Within SevenNet-l3i5 (machine-learned potential), orthorhombic TaNbNi (Fmmm) is found to have a bulk modulus K of 210 GPa. Hf3ZrAs4O2 (Amm2) was studied in MACE-MPA-0 (machine-learned potential), where its bulk modulus K equals 63 GPa.